We ran PET-OMat-S+D3(BJ) (machine-learned potential) on Mg4Cd4S7Se [P3m1] and found that its Voigt–Reuss–Hill shear modulus is 16.37 GPa, its Young's modulus E in the Hill approximation is 44.81 GPa, its elastic stiffness coefficient c11 is 79.87 GPa, its elastic stiffness coefficient c12 is 49.23 GPa, its elastic stiffness coefficient c13 is 41.46 GPa and its elastic stiffness coefficient c33 is 89.65 GPa.
When C₃GeSi₂ [P3m1, trigonal] is calculated with r2SCAN+rVV10, the a is 2.778 Å, the c-axis lattice parameter is 10.47 Å, the theoretical density is 3.913 g/cc and the average nearest-neighbor distance ⟨dNN⟩ is 1.820 Å.
When dipotassium ditelluride [Pbam, orthorhombic] is calculated with B3LYP, the theoretical smallest direct gap is 2.003 eV.
When LaRh3B [Pm-3m] is calculated with DFT (PBEsol), the bulk modulus is 186 GPa.